Q: What does DD-r2SCAN give for B on Al's site next to a vacancy of N in wurtzite AlN (P63mc) (net spin 0 μB at charge +1 and 1 μB at charge 0) (remark: such values missed their lab check)?
A: The emission linewidth at 0 K for electron capture by the +1 charge state is 0.52 eV and the full width at half maximum of the emission band at 0 K for hole capture at charge 0 is 0.70 eV.

Task: estimate the HSE06 hybrid DFT result for Si_C–F_i in 4H-SiC (quasi-cubic (k) C site, total magnetic moment 1 μB for q = +2 and 0 μB for q = +1, metastable configuration for q = +1) (remark: one charge is never the lowest (negative U); such values missed their lab check).
Answer: emission linewidth at 0 K for electron capture by the +2 charge state 0.49 eV

Q: What does DD-r2SCAN give for O_i in o-HfO2 (Pca2_1, #29) (spin-polarized, total moment 1 μB at charge state -1 and 0 μB at charge state -2) (remark: one charge is never the lowest (negative U); such values missed their lab check)?
A: The emission linewidth at 0 K for electron capture by the -1 charge state is 0.65 eV and the full width at half maximum of the emission band at 0 K for hole capture at charge -2 is 0.52 eV.

Q: What does HSE06 hybrid DFT give for C on O's site in monoclinic ZrO2 (P21/c) (on the O site with 4 Zr neighbours at a mean 2.21 Å, net spin 1 μB at charge +1 and 0 μB at charge 0, in a metastable form at charge +1) (remark: one charge is never the lowest (negative U); such values missed their lab check)?
A: The emission linewidth at 0 K for electron capture by the +1 charge state is 0.51 eV.